Computed values

At the r²SCAN+rVV10 level, the reaction O-H* + AlMe2(OiPr) → O-AlMe(OiPr)* + CH4 (AlMe2(OiPr) = isopropoxodimethylaluminium) at a full inhibitor layer of bis(dimethylamino)dimethylsilane (bound by SiMe2(NMe2)2 + H* → SiC4H12N* + C2H7N; 2.1 per nm²) on amorphous SiO2 with 4.1 OH per nm² (1.45 nm² cell) (remark: not checked against measurements; one patch of a glass that a learned potential made; the slab has a lower form) shows a transition-state energy (relative to the separated reactants) of -0.16 eV, an activation barrier (from the adsorbed state) of 1.27 eV, a shift of the transition-state energy by the inhibitor (inhibited less uninhibited surface, each at its best site) of 1.05 eV, a reaction energy (from the separated reactants to the adsorbed products) of -1.76 eV and a reaction energy (from the separated reactants to the separated products) of -1.77 eV. At the GGA-PBEsol level, wurtzite AlN with Sc on 27.1% of the cation sites ((0001) film at 0% biaxial strain, one quasi-random Al35Sc13N48 cell) (remark: the same calculation in r2SCAN+rVV10 missed its lab check) shows an electromechanical coupling kt² of 18.4 %.